Calculated properties

PBE+D3(BJ) gives Cu2Al3 in Immm, No. 71 (-0.8% uniaxial strain along [100]) a calculated band gap of 0.00 eV.